{"compound": "BaSrF4", "space_group": "R-3m", "method": "PET-MAD-S 1.6 (machine-learned potential)", "VRH shear modulus G [GPa]": 30.80, "VRH Young's modulus [GPa]": 79.99, "C11 [GPa]": 104.8, "C12 [GPa]": 46.98, "C13 [GPa]": 45.16, "C33 [GPa]": 111.0}
{"compound": "monoclinic ordered Sb2Se1.5Te1.5", "space_group": "Pm, #6", "system": "atomically thin sheet, 1 monolayer", "method": "PBE+D3(BJ)", "remark": "doubtful", "electron affinity (EA) [eV]": 4.15}